First-principles data

Formula	Symmetry	Functional	max. principal BEC of W [e]
Y3WO7	Cmcm, No. 63	derived from Berry phases for the Born charges (r²SCAN+U)	7.20